Computed values

short-circuited Ir(110)/HfO2(100)/Ir(110) capacitor with a tetragonal (P42/nmc) film, 8 cation planes thick, clamped to the polar phase's lattice, pseudocubic indices, fourfold axis in the plane along the polar phase's long axis, fcc Ir strained to fit the film, abrupt single-domain model; LDA on r2SCAN+rVV10 geometries (remark: not checked against measurements); ΔE vs. the same capacitor with a polar film 74 meV per formula unit; ΔE_interfaces+field relative to the polar capacitor -0.07 J/m2
short-circuited Ru(0001)/ZrO2(100)/Ru(0001) capacitor with a tetragonal (P42/nmc) film, 8 cation planes thick, clamped to the polar phase's lattice, pseudocubic indices, fourfold axis in the plane along the polar phase's long axis, hcp Ru strained to fit the film, abrupt single-domain model; RPBE on r2SCAN+rVV10 geometries (remark: not checked against measurements; the electrode is strained by up to 5.5%; the film's middle turned polar); ΔE vs. the same capacitor with a polar film 37 meV per formula unit